| formula | system | functional | remark | Q_Bader of W (ground state) [e] | q_Bader(W) with the core hole (hole charge included) [e] | peak-to-peak variation of the initial-state tungsten 4f7/2 shift among like atoms [eV] |
|---|---|---|---|---|---|---|
| bare (110)-oriented tungsten surface | surface W atom (bonded to H and 10 W; level with the adsorbate-free surface's top heavy atom; one of 3 alike) beside reacted H2Se (split into Se (on W) and 2 × H (on W)), 0.88 nm⁻² coverage | r2SCAN on r2SCAN+rVV10 geometries | other products may be lower | 0.14 | -0.45 | 0.07 |